Simulation summary

We ran DFT (LDA) on the (110) surface of YSc4 [I4/m] (20.7 Å film) and found that its work function is 3.22 eV. We ran rVV10 on In4S2Se3Te [Pm, No. 6] and found that its energy of formation is -0.46 eV/atom. We ran DFT-r2SCAN on C substituting for O (next to 1 Ta) in Ba4CaTa3O12 [Im-3m] (8.33% C) and found that its density of states within about 0.4 eV of the Fermi level is 0.294 states/eV per atom. When the ZnLiFrPo2(100) surface [I-4m2, No. 119] (9.1 Å thick film) is calculated with PET-MAD-S 1.6 (machine-learned potential), the surface energy is 0.31 J/m2.